Simulation summary

Ge1 Mn1 P2 Se6, Ge_P⁰ in a sheet, 30-atom cell by HSE06 -> calculated widest gap near the Fermi level 1.380 eV, calculated gap between filled and empty levels 0.404 eV, net spin moment of the cell 14 μB, largest spin moment on one atom 4.306 μB
alpha-BiB3O6 (space group C2), Sn substituting for B (3-fold site), 1 in 12 by PBEsol -> substitution energy 4.5 eV
PbFCl-type yttrium oxychloride, V_Cl⁰, 24-atom cell, from the pure elements by MACE-MPA-0 (machine-learned potential) -> defect formation energy 3.0 eV
orthorhombic B4 Y1 Zr1 (space group Immm) by PBEsol (remark: doubtful: it includes the strain energy of another functional's geometry) -> energy of mixing from YB2 and ZrB2 in the P6/mmm structure 21.45 meV/atom
NbMoAs2 (space group P-3m1), Ge substituting for As (site 2 of 2), 1 in 16 by PBEsol -> density of states within about 0.4 eV of the Fermi level 0.462 states/eV per atom
rhombohedral Ga1 N4 Sc1 Y2 (space group R3m), (112̄0) slab, 8.2 Å film by PBE -> calculated smallest direct gap 0.753 eV
trigonal Ga1 In1 Sb2 (space group P3m1), (112̄0) slab, 8.9 Å film by HSE03 -> ionization energy 5.0 eV
orthorhombic Al2 As2 Ga1 P1 (space group Imm2), (010) slab, 12.0 Å film by AM05 -> electron affinity 4.0 eV
quartz-type germania, (0001) slab, 7.7 Å film by r2SCAN -> ionization energy 8.7 eV
perovskite sodium antimonate (space group Pnma), (100) slab, 11.0 Å film by PET-OMat-S (machine-learned potential) -> surface energy 1.1 J/m2
zinc-blende tin carbide, (110) slab, 7.1 Å film, hydrogen-capped by PBEsol -> ionization energy 4.6 eV
rock-salt zirconium monocarbide by PBEsol -> density of states within about 0.4 eV of the Fermi level 0.163 states/eV per atom, shear modulus (Hill average) 170.3 GPa, Young's modulus (Hill average) 412.2 GPa, elastic constant C11 496.5 GPa, elastic constant C12 107.5 GPa, elastic constant C44 155.8 GPa; vs experiment: shear modulus = 170 GPa (single crystal), Young's modulus = 407 GPa (cubic, 293 K, polycrystal average from single-crystal data), C11 = 472 GPa (cubic, single crystal, 298 K), C12 = 100 GPa (rock salt (B1)), C44 = 160 GPa (rock salt (B1))
tetragonal Be1 O2 Zn1 (space group I4̄2d) by PBE -> calculated band gap 2.7 eV
6H-zinc sulphide, (101̄0) slab, 10.9 Å film by LDA -> ionization energy 5.1 eV; vs experiment: ZnS (phase not stated): ionisation energy = 7.5 eV (photothreshold)
KO4Cl (space group Pnma), (001) surface, 10.9 Å film by PBE -> electron affinity 1.4 eV
rhombohedral bismuth(III) telluride (space group R3̄m), isolated sheet, 1 layer by PBE+D3(BJ) -> cleavage energy 0.5 J/m2